Formula, Case, Method, Remark, Result
clean (0001) facet of Ru, "bis(hexafluoroacetylacetonato)copper adsorbed on a full inhibitor layer of (dimethylamino)trimethylsilane (bound by SiMe3(NMe2) → SiC5H14N* + ½ H2; 1.9 per nm²), less one molecule per cell,, cell footprint 1.57 nm²", optB88-vdW//r²SCAN+rVV10, not checked against measurements, "adsorption energy of the intact molecule, negative when bound -3.37 eV"
pristine (100) surface of TiN, "reaction ZnEt2 → ZnEt* + Et* (ZnEt2 = diethylzinc) at a full inhibitor layer of butanethiol (bound by BuSH → C4H9S* + ½ H2; 5.6 per nm²), less one molecule per cell,, cell footprint 1.78 nm²", rev-vdW-DF2//r²SCAN+rVV10, "not checked against measurements; other bonds change too; the inhibitors move aside, over an unknown barrier; the reference layer relaxed to a lower form; the top may be a constrained point on the way into the layer", "energy of the transition state with respect to the separated reactants 0.72 eV; transition-state energy difference between the inhibited and uninhibited surfaces (inhibited − uninhibited, each at its best site) 0.44 eV"
bare Cu(111), "reaction [C7H7N]H* + Ru(EtCp)2 → [C7H7N]Ru(EtCp)* + EtCpH (Ru(EtCp)2 = bis(ethylcyclopentadienyl)ruthenium) at a full inhibitor layer of p-toluidine (bound by toluidine → C7H8N* + ½ H2; 4.0 per nm²), less one molecule per cell,, 1.48 nm² cell, gas at 10 Pa", transition-state theory on optB88-vdW//r²SCAN+rVV10, not checked against measurements; a lower path may exist; a spectator ligand has slipped on or left its metal; with estimated vibrations, "log₁₀ of the net reaction rate per surface site (s⁻¹) at 150 °C, side reactions ignored -14.7; log₁₀ of the net reaction rate per surface site (s⁻¹) at 250 °C, side reactions ignored -12.0; log₁₀ of the net reaction rate per surface site (s⁻¹) at 350 °C, side reactions ignored -10.1"
amorphous Si3N4 bearing 4.3 fluorine atoms and 4.3 NH groups per square nanometer, "reaction N-H* + Hf(MeCp)2Me(OMe) → N-Hf(MeCp)2Me* + MeOH (Hf(MeCp)2Me(OMe) = methoxo(methyl)bis(methylcyclopentadienyl)hafnium), cell footprint 1.16 nm²", ωB97M-V//r²SCAN+rVV10, r2SCAN+rVV10 missed its lab check on barriers; its edge-sharing tetrahedra may be unusually reactive; one patch of a glass that a learned potential made; the slab has a lower form, activation barrier relative to the adsorbed state 1.23 eV; energy of the transition state with respect to the separated reactants 0.08 eV
"dried amorphous SiO2, with strained, exposed Si and 1.4 free OH per nm²", "reaction [C6H5N]H* + Ru(EtCp)2 → [C6H5N]Ru(EtCp)* + EtCpH (Ru(EtCp)2 = bis(ethylcyclopentadienyl)ruthenium) at a full inhibitor layer of aniline (bound by aniline → C6H6N* + H*; 1.4 per nm²), 1.45 nm² cell, gas at 10 Pa", transition-state theory on optB88-vdW//r²SCAN+rVV10, not checked against measurements; one patch of a glass that a learned potential made; the slab has a lower form; with estimated vibrations, "log₁₀ of the net reaction rate per surface site (s⁻¹) at 150 °C, side reactions ignored -23.5; log₁₀ of the net reaction rate per surface site (s⁻¹) at 250 °C, side reactions ignored -19.6; log₁₀ of the net reaction rate per surface site (s⁻¹) at 350 °C, side reactions ignored -16.9"
a-HfO2 (F coverage: 6.7 nm⁻²), "reaction Ru(tmm)(CO)3 → Ru(tmm)(CO)2* + CO (Ru(tmm)(CO)3 = tricarbonyl(trimethylenemethane)ruthenium) at a full inhibitor layer of butanethiol (bound by BuSH + F* → C4H9S* + HF; 4.2 per nm²), cell footprint 1.19 nm²", optB88-vdW//r²SCAN+rVV10, "not checked against measurements; a higher saddle may lie on the way; a surface atom is drawn up, over an unknown barrier; an unconfirmed saddle; one patch of a glass that a learned potential made; the slab has a lower form", "energy of the transition state with respect to the separated reactants 2.12 eV; activation barrier relative to the adsorbed state 3.00 eV; transition-state energy difference between the inhibited and uninhibited surfaces (inhibited − uninhibited, each at its best site) 1.55 eV"
H/Si(100)-(2×1) at one H per dimer atom, "reaction MoO2Cl2 → MoO2Cl* + Cl* (opening one of the surface's Si-Si bonds), supercell area 1.18 nm², p_gas = 10 Pa", transition-state theory on optB88-vdW//r²SCAN+rVV10, "r2SCAN+rVV10 missed its lab check on sticking probabilities; a lower path may exist; a lower, reacted state exists; a spin crossing wasn't calculated; other bonds change too; the product can fall back, so it assumes a further step that takes 1 s; with estimated vibrations", "log₁₀ of the net reaction rate per surface site (s⁻¹) at 150 °C, side reactions ignored -12.9; log₁₀ of the net reaction rate per surface site (s⁻¹) at 250 °C, side reactions ignored -13.1; log₁₀ of the net reaction rate per surface site (s⁻¹) at 350 °C, side reactions ignored -13.2; log₁₀ of the net reaction rate per surface site (s⁻¹) at 450 °C, side reactions ignored -13.2"
"hydroxylated hexagonal La2O3(0001), with 10.0 OH per nm²", "reaction [C4H9S]* + MoCl5 → Cl* + [C4H9S]MoCl4 at a full inhibitor layer of butanethiol (bound by BuSH + OH* → C4H9S* + H2O; 5.8 per nm²), 1.20 nm² cell, gas at 10 Pa", transition-state theory on rev-vdW-DF2//r²SCAN+rVV10, "not checked against measurements; a higher saddle may lie on the way; an unconfirmed saddle; other bonds change too; the slab has a lower form; the surface has many forms, and lower ones may exist; with estimated vibrations", "log₁₀ of the net reaction rate per surface site (s⁻¹) at 250 °C, side reactions ignored -30.4; log₁₀ of the net reaction rate per surface site (s⁻¹) at 400 °C, side reactions ignored -23.9; log₁₀ of the net reaction rate per surface site (s⁻¹) at 550 °C, side reactions ignored -19.8"
"hydroxylated monoclinic ZrO2(-111), with 4.5 bridging OH per nm²", "reaction Zr(NMe2)4 → Zr(NMe2)4* (between the inhibitors; Zr(NMe2)4 = tetrakis(dimethylamido)zirconium) at a full inhibitor layer of butanethiol (bound by BuSH + OH* → C4H9S* + H2O; 3.0 per nm²), less one molecule per cell,, 1.33 nm² cell", r²SCAN+rVV10, not checked against measurements, "reaction energy with the products still adsorbed, referenced to the separated reactants -1.92 eV"
clean (110) facet of W, "reaction Mo(cht)(CO)3 → C10H7MoO3* + H* (by C-H scission; Mo(cht)(CO)3 = tricarbonyl(cycloheptatriene)molybdenum) at a full inhibitor layer of pyridine (bound by pyridine → C5H4N* + ½ H2; 4.7 per nm²), cell footprint 1.48 nm²", r²SCAN+rVV10, "the inhibitors move aside, over an unknown barrier; the reference layer relaxed to a lower form", Bader charge of the reacting C atom at the transition state -0.19 e; Bader charge of the reacting H atom at the transition state -0.22 e
"wz-CoO(0001) with 5.7 bridging OH nm⁻², as a model of the native oxide on cobalt", "reaction O-[C3H9Si]* + HfCl4 → O-HfCl3* + [C3H9Si]Cl at a full inhibitor layer of (dimethylamino)trimethylsilane (bound by SiMe3(NMe2) + H* → SiC3H9* + C2H7N; 2.8 per nm²), cell footprint 1.40 nm²", r²SCAN+rVV10, -, Bader charge of the reacting O atom at the transition state -1.28 e; Bader charge of the reacting Si atom at the transition state 3.00 e; Bader charge of the reacting Hf atom at the transition state 2.47 e; Bader charge of the reacting Cl atom at the transition state -0.68 e
amorphous RuO2 film on Ru(0001) bearing 3.8 OH/nm² (model of the native oxide on Ru), "tricarbonyl(trimethylenemethane)ruthenium adsorbed on a full inhibitor layer of acetylacetone (enol) (bound by Hacac + OH* → C5H7O2* + H2O; 2.5 per nm²), cell footprint 1.57 nm²", r²SCAN+rVV10, not checked against measurements; one patch of a glass that a learned potential made, "adsorption energy of the intact molecule, negative when bound -0.99 eV"
4H-SiC(0001) surface with each outermost Si atom capped by a single H, "reaction Si-H* + Hf(NEtMe)4 → Si-Hf(NEtMe)3* + HNEtMe (Hf(NEtMe)4 = tetrakis(ethylmethylamido)hafnium), supercell area 1.56 nm², p_gas = 10 Pa", transition-state theory on ωB97M-V//r²SCAN+rVV10, r2SCAN+rVV10 missed its lab check on sticking probabilities; a lower path may exist; on the hexagonally stacked one of this polytype's two terraces; the saddle may be that of another motion, Arrhenius activation energy of the reaction from the adsorbed state at 250 °C 1.70 eV; log10[k(250 °C)/s⁻¹] for the adsorbed precursor state reacting -6.3; common logarithm of the rate coefficient for the reverse process (per second) at 250 °C 2.2; log10 of the reaction probability at 250 °C -18.4
amorphous MoO3 with 4.1 OH per nm² (a model of molybdenum's native oxide), "reaction O-[C6H11]* + Ru(EtCp)2 → O-Ru(EtCp)* + [C6H11]EtCp (Ru(EtCp)2 = bis(ethylcyclopentadienyl)ruthenium) at a full inhibitor layer of 3-hexyne (bound by hexyne + H* → C6H11*; 2.7 per nm²), less one molecule per cell,, 1.46 nm² cell, gas at 10 Pa", transition-state theory on rev-vdW-DF2//r²SCAN+rVV10, not checked against measurements; one patch of a glass that a learned potential made; with estimated vibrations, log10[k(250 °C)/s⁻¹] for the adsorbed precursor state reacting -21.4
"amorphous WO3, OH coverage 4.1 nm⁻² (native WOx model)", "reaction C5H13O2Si* + H2O → C5H14O3Si + H* at a full inhibitor layer of trimethoxy(propyl)silane (bound by Si(nPr)(OMe)3 + H* → SiC5H13O2* + CH4O; 2.0 per nm²), cell footprint 1.46 nm²", r²SCAN+rVV10, this method missed its lab check on layers' densities and losses; one patch of a glass that a learned potential made, "activation barrier relative to the adsorbed state 0.91 eV; energy of the transition state with respect to the separated reactants 0.53 eV; reaction energy with the products still adsorbed, referenced to the separated reactants -0.25 eV; reaction energy from the separated reactants to the separated products 0.92 eV; E_des of the gaseous product 1.17 eV"
bare Co(0001), "reaction Ru(chd)(CO)3 → Ru(chd)(CO)2* + CO* (Ru(chd)(CO)3 = tricarbonyl(1,3-cyclohexadiene)ruthenium), 0.84 nm² cell", RPBE//r²SCAN+rVV10, r2SCAN+rVV10 missed its lab check on barriers; a lower path may exist; a structure isn't fully relaxed, activation barrier relative to the adsorbed state -0.04 eV; energy of the transition state with respect to the separated reactants -0.01 eV
clean (110) facet of Mo, "reaction C6H5* + H2 → C6H6 + H* at a full inhibitor layer of C6H6 (bound by C6H6 → C6H5* + ½ H2; 2.6 per nm²), cell footprint 1.54 nm²", optB88-vdW//r²SCAN+rVV10, r2SCAN+rVV10 missed its lab check on layers' densities and losses; a lower path may exist, activation barrier relative to the adsorbed state 0.60 eV; energy of the transition state with respect to the separated reactants 0.50 eV; largest barrier from any local minimum along the path 0.94 eV
amorphous Al2O3 with 7.2×10¹⁴ OH/cm², "reaction C8H11O2Si* + H* → C6H6 + C2H6O2Si* at a full inhibitor layer of trimethoxy(phenyl)silane (bound by SiPh(OMe)3 + H* → SiC8H11O2* + CH4O; 1.8 per nm²), cell footprint 1.11 nm²", transition-state theory on ωB97M-V//r²SCAN+rVV10, r2SCAN+rVV10 missed its lab check on layers' densities and losses; one patch of a glass that a learned potential made; the slab has a lower form; with estimated vibrations, "log₁₀ of the net reaction rate per surface site (s⁻¹) at 150 °C, side reactions ignored -4.4; log₁₀ of the net reaction rate per surface site (s⁻¹) at 250 °C, side reactions ignored -1.2; log₁₀ of the net reaction rate per surface site (s⁻¹) at 350 °C, side reactions ignored 1.1; log₁₀ of the net reaction rate per surface site (s⁻¹) at 450 °C, side reactions ignored 2.7"
"a-Si2N2O with NH2, OH and NH surface densities of 1.7, 3.4 and 3.4 nm⁻²", "reaction N-H* + Ru(EtCp)2 → N-Ru(EtCp)* + EtCpH (Ru(EtCp)2 = bis(ethylcyclopentadienyl)ruthenium) at a full inhibitor layer of (dimethylamino)trimethylsilane (bound by SiMe3(NMe2) + H* → SiC3H9* + C2H7N; 2.5 per nm²), supercell area 1.18 nm², p_gas = 10 Pa", transition-state theory on HSE06-D3(BJ)//r²SCAN+rVV10, "not checked against measurements; a higher saddle may lie on the way; from a constrained structure, not a true saddle; its edge-sharing tetrahedra may be unusually reactive; one patch of a glass that a learned potential made; the slab has a lower form; with estimated vibrations", Arrhenius activation energy of the reaction from the adsorbed state at 250 °C 3.58 eV; log10[k(250 °C)/s⁻¹] for the adsorbed precursor state reacting -21.7; common logarithm of the rate coefficient for the reverse process (per second) at 250 °C 10.4; log10 of the reaction probability at 250 °C -34.2
"bare cubic TaN(100), distorted", "reaction Hf(NMe2)4 → C8H23HfN4* + H* (by C-H scission, with the H going to the surface's N; Hf(NMe2)4 = tetrakis(dimethylamido)hafnium), 1.54 nm² cell", r²SCAN+rVV10, not checked against measurements; a structure isn't fully relaxed; the ideal slab's distortion is peculiar to this cell, "reaction energy with the products still adsorbed, referenced to the separated reactants -3.10 eV"
"Si0.5Ge0.5(100) carrying OH on the Si and H on the Ge of each dimer, alternately on either side of the row", "reaction MoO2Cl2 → MoO2Cl* + Cl* (opening one of the surface's Si-Ge bonds), cell footprint 1.22 nm²", HSE06-D3(BJ)//r²SCAN+rVV10, r2SCAN+rVV10 missed its lab check on barriers; one random arrangement of the alloy; other bonds change too, energy of the transition state with respect to the separated reactants -0.18 eV; largest barrier from any local minimum along the path 0.72 eV
bare Ta(110), "reaction Hf(NMe2)4 → HfC6H18N3* + C2H5N* + H* (in which further bonds part too; Hf(NMe2)4 = tetrakis(dimethylamido)hafnium), 1.23 nm² cell, gas at 10 Pa", transition-state theory on r²SCAN+rVV10, this method missed its lab check on sticking probabilities; crowded by its periodic images; other bonds change too; with estimated vibrations, "log₁₀ of the net reaction rate per surface site (s⁻¹) at 150 °C, side reactions ignored 4.1; log₁₀ of the net reaction rate per surface site (s⁻¹) at 250 °C, side reactions ignored 4.1; log₁₀ of the net reaction rate per surface site (s⁻¹) at 350 °C, side reactions ignored 4.0; log₁₀ of the net reaction rate per surface site (s⁻¹) at 450 °C, side reactions ignored 4.0"